Computed values

crystal & symmetry & case & theory & result \\
\hline
Ti2PtPdSi4 & Pm & at 7.5 GPa & DFT-r2SCAN & a 4.682 angstrom; lattice parameter b 3.722 angstrom; unit-cell parameter c 6.461 angstrom; volumetric mass density 7.516 g/cm^3; nearest-neighbor distance averaged over all atoms 2.405 angstrom; minimum first-shell coordination distance d$_{min}$ of Pd 2.396 angstrom \\
Nb$_3$Mn$_8$Al & P3m1, No. 156 & - & DFT-PBE & a 4.765 angstrom; unit-cell parameter c 7.855 angstrom; volumetric mass density 8.012 g/cm^3; nearest-neighbor distance averaged over all atoms 2.471 angstrom; minimum first-shell coordination distance d$_{min}$ of Al 2.765 angstrom; longest Al bond length in the first coordination shell 2.903 angstrom \\